| formula | case | theory | remark | area-normalised count of contacts from film zirconium to electrode ruthenium [per nm²] | d_min(Zr_film–Ru_electrode) [Å] | mean contact distance d(Zr_film–Ru_electrode) [Å] |
|---|---|---|---|---|---|---|
| a shorted capacitor of polar (Pca21) Hf0.5Zr0.5O2 (001) between W(110) electrodes | 8 cation planes thick, ordered alloy, bcc W strained to fit the film, abrupt single-domain model, polarization counted from cubic fluorite, with Ru in place of the metal of the electrode's first plane at its top interface, polarized away from the top interface, at the interface that the polarization points away from | r²SCAN+rVV10 | not checked against measurements | 10.1 | 2.92 | 3.29 |